DFT results

[r²SCAN+U shifted to the HSE06 gap] NiSn(PO4)2 (P21/m): refractive index n along [010] at λ = 589 nm = 1.73, refractive index at 589 nm for light polarized at 31° to a = 1.74, principal refractive index at 589 nm (axis inclined 31° to c) = 1.76
[r²SCAN+rVV10 shifted to the HSE06 gap] Na3Sr2PaS6 (C2/m): n(589 nm) nearly ⊥ ab = 2.18, refractive index n along [010] at λ = 589 nm = 2.24, refractive index at 589 nm for light polarized at 3° to a = 2.24
[r²SCAN+rVV10 shifted to the HSE06 gap] In2SnSe3 (P21/m): refractive index at 589 nm for light polarized at 21° to a = 3.20, principal refractive index at 589 nm (axis inclined 26° to c) = 3.98, refractive index n along [010] at λ = 589 nm = 4.08
[r²SCAN+rVV10 shifted to the HSE06 gap] Cs3CeBi2S6 (C2/m): RI (λ = 589 nm, ⊥ ab plane) = 2.27, refractive index n along [010] at λ = 589 nm = 2.41, refractive index n along [100] at λ = 589 nm = 2.41
[r²SCAN shifted to the HSE06 gap] LaAsO3 (P21/m): principal refractive index at 589 nm (axis inclined 9° to c) = 2.12, refractive index n along [010] at λ = 589 nm = 2.15, RI at 589 nm (almost normal to the bc plane) = 2.17
[r²SCAN+rVV10 shifted to the HSE06 gap] Zr3TeI7 (P3m1): ordinary refractive index at 589 nm = 3.12, refractive index at 589 nm for light polarized along c = 2.15
[r²SCAN+rVV10 shifted to the HSE06 gap] RbSbH2Br8 (P-1): principal refractive index at 589 nm (axis inclined 24° to c) = 2.00, refractive index at 589 nm for light polarized at 39° to a = 2.17, refractive index n at 46° from [010] (λ = 589 nm) = 2.26
[r²SCAN shifted to the HSE06 gap] Sr2PdPuO6 (R-3): ordinary refractive index at 589 nm = 5.55, refractive index at 589 nm for light polarized along c = 4.00
[r²SCAN+rVV10 shifted to the HSE06 gap] CsCa2Cl5 (Immm): refractive index n along [100] at λ = 589 nm = 1.72, refractive index n along [010] at λ = 589 nm = 1.73, refractive index at 589 nm for light polarized along c = 1.73
[r²SCAN+rVV10 shifted to the HSE06 gap] CaBi2Te4 (R-3m): ordinary refractive index at 589 nm = 5.26, refractive index at 589 nm for light polarized along c = 4.66
[r²SCAN shifted to the HSE06 gap] TeSe2O6 (P21/c): principal refractive index at 589 nm (axis inclined 8° to c) = 2.15, refractive index n along [010] at λ = 589 nm = 2.35, RI at 589 nm (almost normal to the bc plane) = 2.36
[r²SCAN shifted to the HSE06 gap] KRa2BiO5 (Immm): refractive index n along [100] at λ = 589 nm = 2.04, refractive index n along [010] at λ = 589 nm = 2.05, refractive index at 589 nm for light polarized along c = 2.12
[r²SCAN+rVV10 shifted to the HSE06 gap] KTlBeCl4 (P21/m): RI at 589 nm (almost normal to the bc plane) = 1.81, refractive index n along [010] at λ = 589 nm = 1.83, principal refractive index at 589 nm (axis inclined 7° to c) = 1.84
[r²SCAN shifted to the HSE06 gap] AgBiOSe (Pca21): refractive index n along [100] at λ = 589 nm = 3.89, refractive index n along [010] at λ = 589 nm = 3.58, refractive index at 589 nm for light polarized along c = 3.87
[r²SCAN shifted to the HSE06 gap] AgZrSi2O7 (C2): principal refractive index at 589 nm (axis inclined 37° to c) = 2.10, refractive index n along [010] at λ = 589 nm = 2.86, refractive index at 589 nm for light polarized at 51° to a = 2.91
[r²SCAN shifted to the HSE06 gap] NaNp2F7 (C2/m): refractive index at 589 nm for light polarized at 46° to a = 1.57, refractive index n along [010] at λ = 589 nm = 1.58, principal refractive index at 589 nm (axis inclined 28° to c) = 1.62
[r²SCAN+rVV10 shifted to the HSE06 gap] C15H15N5O3Zn (P-1): refractive index at 589 nm for light polarized at 38° to a = 1.59, principal refractive index at 589 nm (axis inclined 33° to c) = 1.81, refractive index n at 46° from [010] (λ = 589 nm) = 1.99
[r²SCAN+U+rVV10 shifted to the HSE06 gap] CsTlMoCl6 (P312): ordinary refractive index at 589 nm = 1.90, refractive index at 589 nm for light polarized along c = 1.91
[r²SCAN shifted to the HSE06 gap + SOC] K2SrI2Cl2 (I4/mmm): ordinary refractive index at 589 nm = 1.72, refractive index at 589 nm for light polarized along c = 1.75
[r²SCAN shifted to the HSE06 gap + SOC] PbTeF6 (P21/c): principal refractive index at 589 nm (axis inclined 32° to c) = 1.72, refractive index n along [010] at λ = 589 nm = 1.78, refractive index at 589 nm for light polarized at 43° to a = 1.80
[r²SCAN shifted to the HSE06 gap] YCuS2 (P2/m): principal refractive index at 589 nm (axis inclined 7° to c) = 2.82, refractive index n along [010] at λ = 589 nm = 2.92, RI at 589 nm (almost normal to the bc plane) = 2.99
[r²SCAN+rVV10 shifted to the HSE06 gap] Rb3NaAu2P2 (Pm): refractive index at 589 nm for light polarized at 31° to a = 2.58, principal refractive index at 589 nm (axis inclined 46° to c) = 3.63, refractive index n along [010] at λ = 589 nm = 4.13
[r²SCAN+rVV10 shifted to the HSE06 gap] LiSrPuBr6 (P-31c): ordinary refractive index at 589 nm = 1.78, refractive index at 589 nm for light polarized along c = 1.76
[r²SCAN shifted to the HSE06 gap] Rb3AgF4 (Pmn21): refractive index n along [100] at λ = 589 nm = 1.51, refractive index n along [010] at λ = 589 nm = 1.52, refractive index at 589 nm for light polarized along c = 1.52
[r²SCAN shifted to the HSE06 gap] K4SnO3 (Pbca): refractive index n along [100] at λ = 589 nm = 1.98, refractive index n along [010] at λ = 589 nm = 1.95, refractive index at 589 nm for light polarized along c = 1.90
[r²SCAN shifted to the HSE06 gap + SOC] SrBiO2Cl (Cmcm): refractive index n along [100] at λ = 589 nm = 2.07, refractive index n along [010] at λ = 589 nm = 1.97, refractive index at 589 nm for light polarized along c = 2.12
[r²SCAN shifted to the HSE06 gap] CaCuPu2O8 (Cmmm): refractive index n along [100] at λ = 589 nm = 2.70, refractive index n along [010] at λ = 589 nm = 2.41, refractive index at 589 nm for light polarized along c = 3.75
[r²SCAN+rVV10 shifted to the HSE06 gap] K2Te2 (P-62m): ordinary refractive index at 589 nm = 1.93, refractive index at 589 nm for light polarized along c = 3.13
[r²SCAN shifted to the HSE06 gap] HgSnF6 (R-3): ordinary refractive index at 589 nm = 1.55, refractive index at 589 nm for light polarized along c = 1.56
[r²SCAN+rVV10 shifted to the HSE06 gap] GaGeSe (R-3m): ordinary refractive index at 589 nm = 3.33, refractive index at 589 nm for light polarized along c = 3.31
[r²SCAN+rVV10 shifted to the HSE06 gap] RbTl2TmCl6 (R-3): ordinary refractive index at 589 nm = 1.83, refractive index at 589 nm for light polarized along c = 1.82
[r²SCAN+rVV10 shifted to the HSE06 gap] HgCd4Te5 (R3m): ordinary refractive index at 589 nm = 3.03, refractive index at 589 nm for light polarized along c = 3.14